Simulation summary

With r2SCAN, we obtain for intermetallic Ag<sub>2</sub>ZnGa (space group Imm2, no. 44) an average Bader charge of Ag of -0.19 e, an average Bader charge of Zn of 0.23 e and an average Bader charge of Ga of 0.15 e.
Calculations on Fe3S (space group I-4) with r2SCAN yield an average Bader charge of Fe of 0.42 e and an average Bader charge of S of -1.25 e.
Calculations on Y6Ru5In (space group Cmmm) with r2SCAN yield an average Bader charge of Y of 1.51 e, an average Bader charge of Ru of -1.63 e and an average Bader charge of In of -0.93 e.
With r2SCAN, we obtain for Ca<sub>4</sub>Au<sub>5</sub>Si<sub>2</sub> (calcium gold silicide) (space group P2/m, no. 10) an average Bader charge of Ca of 1.43 e, an average Bader charge of Au of -0.99 e and an average Bader charge of Si of -0.38 e.
With r2SCAN, we obtain for SrMg9Ga3 (space group C2/m) an average Bader charge of Sr of 1.23 e, an average Bader charge of Mg of 0.99 e and an average Bader charge of Ga of -3.10 e.
With r2SCAN+U, we obtain for YNiPuO<sub>6</sub> (yttrium nickel plutonium oxide) (space group P-31c, no. 163) an average Bader charge of Y of 2.33 e, an average Bader charge of Ni of 1.35 e, an average Bader charge of Pu of 2.76 e and an average Bader charge of O of -1.07 e.
Calculations on Ca<sub>2</sub>PdZn<sub>4</sub>Si<sub>3</sub> (calcium palladium zinc silicide) (space group P-4m2, no. 115) with r2SCAN yield an average Bader charge of Ca of 1.40 e, an average Bader charge of Pd of -0.72 e, an average Bader charge of Zn of 0.01 e and an average Bader charge of Si of -0.70 e.
With r2SCAN+rVV10, we obtain for GaNb4Te4Se4 (space group F-43m) an average Bader charge of Ga of 0.68 e, an average Bader charge of Nb of 1.31 e, an average Bader charge of Te of -0.66 e and an average Bader charge of Se of -0.83 e.